Computed values

Crystal; Space group; Case; Functional; Remark; Result
isolated neutral Mn–Mn atom pair; -; lowest electronic state found, spin-unrestricted; scalar-relativistic MP2; unlike r2SCAN's; "Nα − Nβ at R = 1.6 Å 2; Nα − Nβ at R = 2.2 Å 0.00"
an O vacancy in a stack of orthorhombic Hf0.5Zr0.5O2 between TiN(111) electrodes with 5.6 more O per nm²; -; 4.1 Å from the electrode's outer plane at interface 1, in the orthorhombic Hf0.5Zr0.5O2, at a site bonded to 2 Hf + 2 Zr, 6.3×10¹³ per cm²; r2SCAN; "one site in one model; another form of the defect shifts it differently; the oxide holds a little charge at the Fermi level; only its sign was checked against measurements"; electron barrier shift (positive for an increase in effective work function) 0.20 eV
CaSi; Cmcm; V_Ca center; r2SCAN; "this method missed its lab check on diffusion in compounds; uses lower magnetic states in which it wasn't relaxed"; "migration barrier along the a axis 1.28 eV; activation energy for diffusion along a (formation + migration), stoichiometric crystal at 300 °C 2.68 eV; activation energy for migration along [010] 1.28 eV; b-axis diffusion activation energy, E_f + Em, stoichiometric crystal at 300 °C 2.68 eV; activation energy for migration along [001] 1.24 eV; c-axis diffusion activation energy Q, E_f + Em, stoichiometric composition at 300 °C 2.65 eV"
the reaction Al(CH3)* → Al* + CH3* on Ru(0001); -; -; rev-vdW-DF2; this method puts whole depositions too far uphill; reaction energy relative to isolated adsorbed species, without coadsorbate interactions 0.19 eV
HCO adsorbed on Si-terminated NiSi2(111); -; -; rev-vdW-DF2; -; "total net Bader charge summed over the adsorbate atoms -1.49 e; Δφ on adsorption at 1.15 nm² per adsorbate 0.10 eV; largest harmonic frequency of the adsorbed species 2952 cm⁻¹"
SiH3 on fluorinated monoclinic HfO2(-111) with 18.3 F/nm²; -; coverage 0.76 per nm², intact; r2SCAN+rVV10; "the surface is metastable, as it has a lower form; a bond of the surface opens"; "shortest bond length between an Si atom of the adsorbate and an F atom of the surface 1.67 Å; largest Δd(Si-H) on adsorption -0.018 Å"
SiHCH3* → CH3* + SiH* on the Si-terminated ZrSi2(021) surface (c < a < b); -; -; rev-vdW-DF2; -; "length of the breaking C-Si bond in the transition state 2.23 Å; ν_imag of the transition state (magnitude, slab frozen) 228 cm⁻¹; q_Bader(ads) at the TS -0.43 e; ZPE difference between transition state and initial state -0.04 eV"
amorphous SiBCN network in which 8% of the atoms are hydrogen (simulation cell Si28B24N54C8H10); -; reaction B-C + NH3 → B-NH2 + H-C of one molecule with one B-C bond, at one 1.64 Å bond picked for a low transition state and for a low product, with the attacked B bonded to 1 N and 2 C, and the leaving C to 2 B and 2 Si at angles of 91°, 117° and 121° to the bond; rev-vdW-DF2 on r2SCAN+rVV10 geometries; "barely checked against measurements; the glass is a bond-switching model; this glass's gap and easiest reactions may be those of defects; probably about 0.2 eV too low, to judge by coupled cluster on molecules"; "transition state energy ETS (referenced to the free gas and pristine glass) -0.08 eV; energy barrier relative to the most stable pre-reaction complex at the bond 1.12 eV"
pair of neutral H and La atoms in vacuum; -; lowest electronic state found, positive if the La end is positive; scalar-relativistic r2SCAN; -; "dipole moment with the atoms 0.6 Å apart -0.19 D; dipole moment with the atoms 0.7 Å apart 0.00 D; dipole moment with the atoms 0.8 Å apart 0.30 D; dipole moment with the atoms 0.9 Å apart 0.55 D; dipole moment with the atoms 1 Å apart 0.69 D; dipole moment with the atoms 1.1 Å apart 0.76 D"
amorphous Si40O70 (SiOₓ, x = 1.75); -; reaction Si-O + HF → Si-F + H-O of one molecule with one Si-O bond, at one 1.63 Å bond picked as typical, with the attacked Si bonded to 3 O and 1 Si, and the leaving O to 2 Si at an angle of 147° to the bond; transition-state theory on r2SCAN+rVV10; "not checked against measurements; the glass is a bond-switching model; the attacked bond doesn't fully break; no tunnelling or back reaction"; "log10 of the frequency factor in s⁻¹ at 25 °C, zero-point term included 12.9; log10(k/s⁻¹) at 400 °C, with the molecule already next to the bond 0.6; log10 of the reaction rate per bond in s⁻¹ at 400 °C, in equilibrium with the gas at 1 bar -3.5; log10 of the frequency factor in s⁻¹ at 400 °C, zero-point term included 12.4; log10(k/s⁻¹) at 900 °C, with the molecule already next to the bond 5.5; log10 of the reaction rate per bond in s⁻¹ at 900 °C, in equilibrium with the gas at 1 bar 0.4"
MgO; Fm-3m; Pt_Mg center, neutral, 2 unpaired electrons; r2SCAN; -; off-center displacement of Pt 0.00 Å
AlMe3 adsorbed on 4H-SiC(0001), with one OH on each top Si atom; -; coverage 1.02 per nm², intact; HSE06-D3//r2SCAN+rVV10; "not checked against measurements; an idealized termination"; adsorption energy referenced to half a gas-phase Al2Me6 dimer -0.29 eV
bare W(110); -; "reaction Hf(MeCp)2Me2 → C14H19Hf* + H* (by C-H scission; Hf(MeCp)2Me2 = dimethylbis(methylcyclopentadienyl)hafnium) at a full inhibitor layer of aniline (bound by aniline → C6H6N* + ½ H2; 2.0 per nm²), less one molecule per cell,, 1.48 nm² cell, gas at 10 Pa"; transition-state theory on optB88-vdW//r2SCAN+rVV10; "not checked against measurements; an unconfirmed saddle; with estimated vibrations"; "activation energy of the reaction from the adsorbed state, from the local Arrhenius slope at 250 °C 0.26 eV; log k (base 10, k in s⁻¹) for the surface reaction from the adsorbed state at 250 °C 10.6; base-10 logarithm of the reverse rate coefficient in s⁻¹ at 250 °C 1.4; log10 of the reaction probability at 250 °C -0.2"
amorphous SiO2 surface bearing 4.1 OH groups per nm²; -; "bis(cyclopentadienyl)dihydridomolybdenum adsorbed on a full inhibitor layer of (dimethylamino)trimethylsilane (bound by SiMe3(NMe2) + H* → SiC3H9* + C2H7N; 2.8 per nm²), 1.45 nm² cell"; optB88-vdW//r2SCAN+rVV10; "not checked against measurements; one patch of a glass that a learned potential made; the slab has a lower form"; E_ads of the molecule (negative = bound) -0.79 eV
polar orthorhombic (Pca21) ZrO2 with Se on 6.25% of the anion sites; -; stress-free, Zr32O60Se4 cell; LDA; not checked against measurements; "Hill average of the bulk modulus, KH 198 GPa; shear modulus G (VRH) 86 GPa"
gaseous tetraisopropoxohafnium (Hf(OiPr)4); -; "C atom (bonded to 3 H and C; one of 8 alike), isolated molecule"; r2SCAN ΔSCF on r2SCAN+rVV10 geometries; its lab check passed, but lacked some of these elements; "C 1s CEBE (vs. vacuum, calibrated to one measured line) 290.17 eV; shift in C 1s core ionisation energy relative to carbon attached to 4 H in CH4 gas -0.68 eV; initial-state contribution to the carbon 1s chemical shift from carbon with 4 bonded hydrogen neighbours in CH4 vapour 0.12 eV; screening term in ΔEB(C 1s) relative to C bound to 4 H in CH4(g) -0.80 eV"
a-InGaZnO4 (cooling rate 270 K/ps); -; O atom (bonded to 1 In, 2 Ga and 1 Zn at 1.88 to 2.08 Å), defect-free, quenched sample 4; LAK on r2SCAN geometries; "such values missed their lab check; a learned potential made the glass"; ¹⁷O NMR quadrupolar coupling parameter C_Q 1.91 MHz
Mo3Si; Pm-3n; freestanding 0.43 nm thick membrane with (100) surface orientation, made, 3 atomic layers, both faces Mo/Si-terminated; r2SCAN; magnetic here, unlike the bulk, perhaps spuriously; "relaxed interlayer distance between layers 1 and 2 from the top 1.132 Å; relaxed interlayer distance between layers 2 and 3 from the top 1.132 Å"
gaseous CoBr3⁺; -; quartet, rearranged, cation of: cobalt tribromide; ωB97X-D3(BJ); -; "Hirshfeld charge q(Co) 0.41 e; minimum Hirshfeld atomic charge q(Br) -0.01 e; maximum Hirshfeld atomic charge q_max(Br) 0.30 e; Hirshfeld spin on Co 2.59; lowest Hirshfeld spin population on a single Br atom 0.05; maximum Hirshfeld atomic spin population for Br 0.31"
Ti-doped monoclinic Hf0.5Zr0.5O2 (P21/c) with 18.8% of cation sites substituted; -; stress-free, one quasi-random Hf13Zr13Ti6O64 cell; PBEsol; not checked against measurements; mean electronic dielectric constant 5.50
an O vacancy with added F near the interface of amorphous Al2O3 on amorphous InGaZnO4; -; 6.6 Å into the amorphous InGaZnO4 from interface 2; HISS; "one site in one model; a lower structure may be missing; not checked against measurements"; "binding energy of F relative to a free F atom (positive if bound), Fermi level at the VBM of amorphous InGaZnO4 1.98 eV; detachment energy of fluorine as a free atom when the Fermi level lies at midgap of amorphous InGaZnO4 3.76 eV"
Sn-doped monoclinic Hf0.5Zr0.5O2 (P21/c) with 12.5% of cation sites substituted; -; stress-free, one quasi-random Hf14Zr14Sn4O64 cell; PBEsol; not checked against measurements; calculated energy gap (counting any defect levels) 3.40 eV
the gas-phase reaction SiH3OC(CF3)(CHC(CF3)(O)) → Hhfac + SiH2; -; Hhfac: hexafluoroacetylacetone (enol); rev-vdW-DF2//PBE0-D3(BJ); not checked against measurements; ΔHr(T = 298 K) 261.9 kJ/mol
N2H4* dissociation to 2 NH2* on Mo(110) pre-covered with 3.6 Br atoms/nm²; -; 1.12 nm² cell; RPBE//rev-vdW-DF2; -; "barrier height from the adsorbed reactant to the transition state 0.31 eV; reverse activation energy relative to the separately adsorbed products 2.77 eV; TS energy shift, covered minus clean surface, gas-referenced 0.13 eV"
gaseous HfH2⁻; -; anion of: hafnium dihydride; ωB97M-V//ωB97X-D3(BJ); -; lowest-energy spin multiplicity 2
amorphous multicomponent oxide with In, Ga and Zn cations in a mole ratio of 10:1:1; -; "O atom (bonded to 3 In; 3.42 Å from the defect) at an O vacancy holding one H (charge +1; as H on metal; the missing O was bonded to 4 In; nearest metals In at 2.2 Å, In at 2.2 Å, In at 2.5 Å, In at 3.1 Å and Zn at 3.4 Å)"; HSE06 on r2SCAN geometries; "such values missed their lab check; a learned potential made the glass"; ¹⁷O NMR quadrupolar coupling parameter C_Q 6.52 MHz
Ga; Cmcm; r2SCAN structure, axes a < c < b; r2SCAN + spin-orbit coupling + Boltzmann transport with a constant mean free path; "not checked against measurements; the lattice has imaginary phonons at 295 K in one or more functionals"; "transverse orbital magnetoresistance ratio averaged over three axes for field times mean free path of 100 T nm 1.0 %; transverse orbital magnetoresistance ratio averaged over three axes for field times mean free path of 1000 T nm 27 %; longitudinal orbital magnetoresistance Δρ/ρ at Bℓ = 100 T nm, averaged over three axes 0.36 %; longitudinal orbital magnetoresistance Δρ/ρ at Bℓ = 1000 T nm, averaged over three axes 9.3 %"
amorphous In-Ga-Zn oxide (In:Ga:Zn = 5:1:6); -; "In atom (bonded to 6 O; to 5 O without the defect; 3.48 Å from the defect) at interstitial H (charge +1; as a hydroxyl; nearest metals Zn at 2.5 Å, In at 2.6 Å, In at 2.7 Å, In at 3.1 Å and Ga at 3.2 Å)"; r2SCAN; "not checked against measurements; a learned potential made the glass; without the cell's charged background, about 0.2 eV higher per unit of positive charge; with the core hole its sign may differ"; "initial-state In 1s core-level shift (CLS) from the mean In binding energy in the defect-free film 0.22 eV; In 1s binding energy shift in the initial-state approximation, relative to the same atom without the defect 0.07 eV"
gas-phase dissociative ionization e⁻ + PH2(NEtMe) → PH2 + NEtMe⁺ (rearranged) + 2 e⁻; -; -; CCSD(T)//ωB97X-D3(BJ); not checked against measurements; Eth (thermochemical, 0 K) 8.00 eV
P substituting for Si at the coincidence interface of tetragonal WSi2(110) with Ti-terminated TiN(111); -; one solute atom per 0.71 nm², matched at 4:9 surface cells, rotated by 0.2°, TiN strained by 1.2% and 0.4%; r2SCAN; "not checked against measurements; an idealized interface, with no sites tried inside the TiN; the conductor would break within itself first"; segregation energy at the TiN fracture surface relative to substitutional solute in bulk WSi2 (negative if favourable) -1.48 eV
AlClI2 on Al/Ir-terminated IrAl(110); -; -; optB88-vdW//rev-vdW-DF2; the same calculation in rev-vdW-DF2 missed its lab check; "E_ads (negative if bound) -3.13 eV; E_form using solid Al and HCl, HI and H2 gases as references -6.19 eV"
adsorbate-free monoclinic ZrO2(-111); -; reaction HfCl4 → HfCl3* + Cl* (dissociative adsorption), 1.33 nm² cell; r2SCAN+rVV10; -; "ΔZPE‡ (transition state minus adsorbed state) 0.00 eV; zero-point correction to ETS, with the separated reactants as the zero of energy 0.03 eV; zero-point energy correction to the adsorption energy before reaction 0.03 eV; zero-point energy correction to the reaction energy from the separated reactants to the product 0.04 eV"